DFT results

monoclinic Ga2O3, pair made of a nitrogen-for-oxygen substitution and a magnesium-for-gallium substitution, charge +3, spin 1/2, on the O site with 3 Ga at a mean 1.91 Å and the Ga site with 6 O at a mean 2.00 Å, about C1 symmetry, nucleus: Ga with 4 O at 1.77 to 1.98 Å, 2.58 Å from the atom with the most spin / PBEsol on HSE06 geometries / nuclear quadrupole coupling constant (NQCC) of gallium-69 50.0 MHz / net unpaired spin inside the atomic Voronoi polyhedron 0.018 electrons
wurtzite GaN, pair made of a gallium monovacancy and a scandium-for-gallium substitution, charge -2, spin 1/2, about C1 symmetry, nucleus: Ga with 4 N at 1.92 to 1.95 Å, 1.93 Å from the atom with the most spin / DD-PBE0 on HSE06 geometries / nuclear quadrupole coupling constant (NQCC) of gallium-69 -13.9 MHz / net unpaired spin inside the atomic Voronoi polyhedron -0.002 electrons